DFT results

At the DFT-PBEsol level, the (11-20) As1 Ga2 N1 surface in R3m (5.4 Å thick film) shows a surface energy of 0.53 J/m2.
At the PET-OMat-S (machine-learned potential) level, the (11-20) ordered Cd0.5Zn0.5 surface in P-6m2 (5.8 Å thick film) shows a surface energy of 0.41 J/m2.
At the DFT-PBEsol level, the (110) tetragonal SnP surface (5.4 Å thick film) shows a surface energy of 0.48 J/m2.
According to SevenNet-0 (machine-learned potential), the (10-10) Fe1 Mn3 Te4 surface in P-3m1 (3.5 Å thick film) has a surface energy of 0.47 J/m2.